- rock salt Al0.75Sc0.25N with Mg on 2.08% of the cation sites and Hf on 2.08% of the cation sites, stress-free, one quasi-random Al34Sc12HfMgN48 cell: r2SCAN+rVV10 CN_eff(Al) 5.9, mean bond distance of Al to its bonded neighbours 2.062 Å, CN_eff(Sc) 5.9, mean bond distance of Sc to its bonded neighbours 2.156 Å, CN_eff(Mg) 5.8, mean bond distance of Mg to its bonded neighbours 2.141 Å
- Zn/Zr co-substituted AlN in the layered hexagonal phase, kept flat, with cation-site fractions of 16.7% and 16.7%, respectively, film constrained in plane to the (0001) net of the wurtzite phase, equibiaxial strain -3%, alloy modeled by one Al$_{32}$Zn$_{8}$Zr$_{8}$N$_{48}$ SQS: r2SCAN+rVV10 CN_eff(Al) 3.3, mean bond distance of Al to its bonded neighbours 1.796 Å, CN_eff(Zn) 3.2, mean bond distance of Zn to its bonded neighbours 1.907 Å, CN_eff(Zr) 3.9, mean bond distance of Zr to its bonded neighbours 2.027 Å
- rock salt AlN with Li on 8.33% of the cation sites and Ti on 16.7% of the cation sites, stress-free, one quasi-random Al36Ti8Li4N48 cell: r2SCAN+rVV10 CN_eff(Al) 5.9, mean bond distance of Al to its bonded neighbours 2.024 Å, CN_eff(Li) 5.9, mean bond distance of Li to its bonded neighbours 2.128 Å, CN_eff(Ti) 5.6, mean bond distance of Ti to its bonded neighbours 2.033 Å
- Li/Si co-substituted AlN in the layered hexagonal phase, kept flat, with cation-site fractions of 2.08% and 4.17%, respectively, zero stress, one Al$_{45}$Si$_{2}$LiN$_{48}$ special quasirandom structure (SQS): r2SCAN+rVV10 CN_eff(Al) 4.7, mean bond distance of Al to its bonded neighbours 1.942 Å, CN_eff(Si) 4.5, mean bond distance of Si to its bonded neighbours 1.832 Å, CN_eff(Li) 4.8, mean bond distance of Li to its bonded neighbours 2.060 Å
- sphalerite-structure AlN:(B,Gd) with 8.33 at.% B and 8.33 at.% Gd relative to all cations, zero stress, one Al$_{40}$B$_{4}$Gd$_{4}$N$_{48}$ special quasirandom structure (SQS): r2SCAN+rVV10 CN_eff(Al) 4.0, mean bond distance of Al to its bonded neighbours 1.896 Å, CN_eff(Gd) 4.0, mean bond distance of Gd to its bonded neighbours 2.204 Å, CN_eff(B) 3.6, mean bond distance of B to its bonded neighbours 1.652 Å
- beryllium- and titanium-codoped wurtzite AlN, with 4.17% and 4.17% of cation sites occupied, respectively, zero stress, one Al$_{44}$Be$_{2}$Ti$_{2}$N$_{48}$ special quasirandom structure (SQS): r2SCAN+rVV10 CN_eff(Al) 4.0, mean bond distance of Al to its bonded neighbours 1.888 Å, CN_eff(Be) 3.9, mean bond distance of Be to its bonded neighbours 1.826 Å, CN_eff(Ti) 4.0, mean bond distance of Ti to its bonded neighbours 1.916 Å
- AlN (wurtzite), Fe content 25% of cation sites, zero stress, one Al$_{36}$Fe$_{12}$N$_{48}$ special quasirandom structure (SQS): r2SCAN+rVV10 (remark: an electronic state is unsure) CN_eff(Al) 4.0, mean bond distance of Al to its bonded neighbours 1.891 Å, CN_eff(Fe) 4.0, mean bond distance of Fe to its bonded neighbours 1.968 Å, CN_eff(N) 4.0, mean bond distance of N to its bonded neighbours 1.908 Å
- layered hexagonal (held flat) AlN with Mg on 12.5% of the cation sites and Hf on 12.5% of the cation sites, with the dopants filling whole columns along c, Al$_{36}$Mg$_{6}$Hf$_{6}$N$_{48}$ supercell, zero stress: r2SCAN+rVV10 CN_eff(Al) 4.4, mean bond distance of Al to its bonded neighbours 1.952 Å, CN_eff(Hf) 4.8, mean bond distance of Hf to its bonded neighbours 2.076 Å, CN_eff(Mg) 4.9, mean bond distance of Mg to its bonded neighbours 2.087 Å